DFT results

| crystal | system | method | remark | Eth (thermochemical, 0 K) [eV] |
|---|---|---|---|---|
| gas-phase dissociative ionization e⁻ + AuMe(CNMe) → Au(CNMe)⁺ + CH3 + 2 e⁻ | CNMe: methyl isocyanide | B2GP-PLYP-D3(BJ)//ωB97X-D3(BJ) | not checked against measurements | 9.82 |